According to evGW0@PBEsol, a neutral silicon self-interstitial (Si_{i}) in hexagonal ordered Ge1.5Si1.5N4 [P-6, no. 174] (28-atom supercell) has a calculated max. energy gap near E_F of 2.845 eV and a calculated energy separation between the highest filled and lowest empty states of 1.168 eV. At the TASK level, NbVO5 [Pnma] shows a calculated max. energy gap near E_F of 2.694 eV and a calculated energy separation between the highest filled and lowest empty states of 2.694 eV. At the LDA level, zinc-site rhodium (RhZn) in ordered chalcopyrite ZnSnP2 (1 of 10 replaced) (remark: doubtful) shows a calculated max. energy gap near E_F of 0.271 eV. In the lab, undoped ZnSnP2 (I-42d) shows a band gap of 1.66 eV. At the M08-SO level, gallium-site mercury (HgGa) (site 2 of 2) in rhombohedral Ga2Al3BN6 [R3, no. 146] (1 of 8 replaced) shows a calculated max. energy gap near E_F of 4.376 eV, a calculated energy separation between the highest filled and lowest empty states of 0.000 eV, a net spin magnetisation per cell of 1 μ_B and a largest on-site spin moment of 0.186 μ_B.